Within r2SCAN+rVV10, against HSE06's band edges, Al on Si's site in Zn12Sn5Si7N24 in P1 is found to have an EA − EV for Al of 0.47 eV and a deepest defect level measured from the nearest band edge of 0.47 eV.
monoclinic Al2 Ca1 Ge1 Te3 Zn1 in P2_1, #4 was studied in HSE06 hybrid DFT, where its average volume per atom equals 30.7 Å³ per atom.
Within r2SCAN+rVV10, rhombohedral Be6 I13 Li1 in R-3, #148 is found to have a density of 4.53 g/cc and a cohesion energy of 2.83 eV per atom.
Within r2SCAN meta-GGA, AlSn3I5Cl4 in P-3 is found to have a calculated min. direct gap of 2.37 eV and a calculated Eg (with SOC) of 2.18 eV.
Within HSE06 hybrid DFT, Zn24S23 in Pm is found to have a calculated min. direct gap of 3.15 eV.
a (001)-oriented monoclinic O13 Ti7 surface in C2/m, #12 was studied in r2SCAN meta-GGA, where its E_surf equals 0.63 J m⁻².
orthorhombic Ge4 O32 Rh1 Sb1 Sn10 in Fmmm, #69 was studied in r2SCAN meta-GGA, where its average volume per atom equals 11.3 Å³ per atom.
monoclinic Na1 O12 Pb5 Sc1 in P2_1/m, #11 was studied in r2SCAN+rVV10, where its calculated Eg equals 0.87 eV.
trigonal Ag2 Cr1 F1 S2 in P-3m1, #164 was studied in r2SCAN meta-GGA, where its bulk modulus B0 equals 85 GPa.
orthorhombic Ag2 Sb1 Tb5 in Pna2_1, #33 was studied in r2SCAN+rVV10, where its shear modulus of elasticity equals 15 GPa and its modulus of elasticity equals 42 GPa.
trigonal C7 Sc6 Ti3 in P-31m, #162 was studied in r2SCAN meta-GGA, where its shear modulus of elasticity equals 97 GPa and its modulus of elasticity equals 237 GPa.
Within r2SCAN meta-GGA, Mg12Pt8Zn5 in R3m is found to have an average volume per atom of 17.0 Å³ per atom.